[evGW@r2SCAN] CdHg2ZnS4 (cadmium mercury zinc sulfide) in Cm: calculated bandgap energy = 1.38 eV
[r2SCAN+D4] Cd3Zn4Se7 in R3m, +1% biaxial strain in the (0001) plane: energy relative to the unstrained structure = 1.609 meV atom⁻¹, mean biaxial stress (tension positive) = 1.019 GPa